Computed values

- diamond cubic Si (Fd-3m), interstitial Re, charge 0, spin 1/2, about D2 symmetry, nucleus: Si with 4 Si at 2.32 to 2.39 Å and 1 Re at 2.45 Å, 2.45 Å from the atom with the most spin, mean of 4 alike: PBEsol on HSE06 geometries (remark: not a gapped ground state in this method; sensitive to the k-mesh) net spin on the atom (in its Voronoi cell) 0.065 electrons